Simulation summary

- Pb3Zn (space group #221): RPBE (remark: doubtful: the cell and its end members may not have kept one structure) mixing energy relative to Pb and Zn in the Fm-3m structure 144.7 meV/atom